First-principles data

r²SCAN run on amorphous InGaZnO4 (cooled at 3 K/ps), O atom (bonded to 2 Ga and 1 Zn; 2.48 Å from the defect) at an O vacancy (charge 0; the missing O was bonded to 1 In, 1 Ga and 2 Zn; nearest metals In at 1.5 Å, Ga at 1.8 Å, Zn at 2.2 Å, Zn at 2.7 Å and Ga at 3.5 Å) (remark: not checked against measurements; a learned potential made the glass; includes a lasting rearrangement of the glass; with the core hole its sign may differ) finished: initial-state oxygen 1s core-electron binding energy minus its mean value in the film without defects = 0.22 eV, O 1s BE shift (initial state only, same atom, defective minus pristine) = 0.03 eV
r²SCAN run on a-In2O3, O atom (bonded to 3 In; 3.60 Å from the defect) at an O vacancy holding two H (charge 0; as two H on metals; the missing O was bonded to 4 In; nearest metals In at 2.1 Å, In at 2.4 Å, In at 2.7 Å, In at 2.8 Å and In at 3.5 Å) (remark: not checked against measurements; a learned potential made the glass; includes a lasting rearrangement of the glass; with the core hole its sign may differ) finished: initial-state oxygen 1s core-electron binding energy minus its mean value in the film without defects = -0.17 eV, O 1s BE shift (initial state only, same atom, defective minus pristine) = 0.18 eV
r²SCAN run on amorphous In-Ga-Zn-O (In:Ga:Zn = 1:3:2), O atom (of a hydroxyl; neighbours Ga at 1.99 Å (which has 5 O), Ga at 2.02 Å (4 O), In at 2.43 Å (5 O); H at 0.971 Å; 0.97 Å from the defect) at an O vacancy holding two H (charge +2; as one H on metal and a hydroxyl; the missing O was bonded to 2 In, 1 Ga and 1 Zn; nearest metals Ga at 1.7 Å, In at 2.2 Å, Zn at 2.6 Å, In at 2.7 Å and Ga at 3.7 Å) (remark: not checked against measurements; a learned potential made the glass; without the cell's charged background, about 0.2 eV higher per unit of positive charge; with the core hole its sign may differ) finished: initial-state oxygen 1s core-electron binding energy minus its mean value in the film without defects = 1.60 eV, O 1s BE shift (initial state only, same atom, defective minus pristine) = 1.94 eV
r²SCAN run on amorphous In-Ga-Zn oxide (In:Ga:Zn = 3:1:2), O atom (bonded to 3 In and 1 Zn; 3.83 Å from the defect) at interstitial H (charge -1; as H on metal; nearest metals Ga at 1.7 Å, In at 1.9 Å, Zn at 2.2 Å, Ga at 3.0 Å and In at 3.4 Å) (remark: not checked against measurements; a learned potential made the glass; the structure isn't a minimum in HSE06; usually not the lowest form at this charge; without the cell's charged background, about 0.2 eV higher per unit of positive charge; with the core hole its sign may differ) finished: initial-state oxygen 1s core-electron binding energy minus its mean value in the film without defects = -0.50 eV, O 1s BE shift (initial state only, same atom, defective minus pristine) = -0.42 eV
r²SCAN run on amorphous In-Ga-Zn-O (In:Ga:Zn = 1:1:2), O atom (bonded to 1 In, 2 Ga and 1 Zn; 3.11 Å from the defect) at interstitial H (charge -1; as H on metal; nearest metals Zn at 1.7 Å, Zn at 1.7 Å, Ga at 2.5 Å, Zn at 3.0 Å and Ga at 3.2 Å) (remark: not checked against measurements; a learned potential made the glass; usually not the lowest form at this charge; without the cell's charged background, about 0.2 eV higher per unit of positive charge; with the core hole its sign may differ) finished: initial-state oxygen 1s core-electron binding energy minus its mean value in the film without defects = -0.25 eV, O 1s BE shift (initial state only, same atom, defective minus pristine) = -0.28 eV
r²SCAN run on amorphous In-Ga-Zn-O (In:Ga:Zn = 1:3:6), O atom (bonded to 2 In, 1 Ga and 1 Zn; 3.26 Å from the defect) at an O vacancy (charge +2; the missing O was bonded to 1 In, 2 Ga and 1 Zn; nearest metals Zn at 2.3 Å, In at 2.6 Å, Ga at 2.8 Å, Ga at 2.9 Å and Ga at 3.1 Å) (remark: not checked against measurements; a learned potential made the glass; without the cell's charged background, about 0.2 eV higher per unit of positive charge; with the core hole its sign may differ) finished: initial-state oxygen 1s core-electron binding energy minus its mean value in the film without defects = 0.60 eV, O 1s BE shift (initial state only, same atom, defective minus pristine) = -0.07 eV
r²SCAN run on amorphous In-Ga-Zn-O (In:Ga:Zn = 2:2:1), O atom (bonded to 2 In and 1 Ga; 3.46 Å from the defect) at interstitial H (charge -1; as H on metal; nearest metals Ga at 1.6 Å, In at 1.9 Å, Ga at 2.7 Å, Zn at 3.1 Å and Ga at 3.2 Å) (remark: not checked against measurements; a learned potential made the glass; usually not the lowest form at this charge; without the cell's charged background, about 0.2 eV higher per unit of positive charge; with the core hole its sign may differ) finished: initial-state oxygen 1s core-electron binding energy minus its mean value in the film without defects = -0.74 eV, O 1s BE shift (initial state only, same atom, defective minus pristine) = 0.05 eV
r²SCAN run on amorphous ternary oxide containing indium and zinc in a mole ratio of 1 to 2, O atom (bonded to 2 In and 2 Zn; 3.13 Å from the defect) at interstitial H (charge -1; as H on metal; nearest metals Zn at 1.6 Å, In at 1.9 Å, Zn at 2.7 Å, Zn at 2.8 Å and Zn at 2.8 Å) (remark: not checked against measurements; a learned potential made the glass; the structure isn't a minimum in HSE06; usually not the lowest form at this charge; without the cell's charged background, about 0.2 eV higher per unit of positive charge; with the core hole its sign may differ) finished: initial-state oxygen 1s core-electron binding energy minus its mean value in the film without defects = 0.18 eV, O 1s BE shift (initial state only, same atom, defective minus pristine) = 0.05 eV
r²SCAN run on amorphous In-Ga-Zn-O (In:Ga:Zn = 3:1:1), O atom (bonded to 3 In; 2.75 Å from the defect) at interstitial H (charge -1; as H on metal; nearest metals In at 1.8 Å, In at 2.2 Å, Ga at 2.6 Å, In at 2.8 Å and In at 3.4 Å) (remark: not checked against measurements; a learned potential made the glass; usually not the lowest form at this charge; includes a lasting rearrangement of the glass; without the cell's charged background, about 0.2 eV higher per unit of positive charge; with the core hole its sign may differ) finished: initial-state oxygen 1s core-electron binding energy minus its mean value in the film without defects = -0.57 eV, O 1s BE shift (initial state only, same atom, defective minus pristine) = -0.04 eV
r²SCAN run on amorphous In-Zn oxide (In:Zn = 1:5), O atom (bonded to 1 In and 3 Zn; 3.12 Å from the defect) at interstitial H (charge -1; as H on metal; nearest metals Zn at 1.6 Å, In at 2.1 Å, Zn at 2.6 Å, Zn at 3.2 Å and Zn at 3.2 Å) (remark: not checked against measurements; a learned potential made the glass; usually not the lowest form at this charge; without the cell's charged background, about 0.2 eV higher per unit of positive charge; with the core hole its sign may differ) finished: initial-state oxygen 1s core-electron binding energy minus its mean value in the film without defects = 0.13 eV, O 1s BE shift (initial state only, same atom, defective minus pristine) = -0.04 eV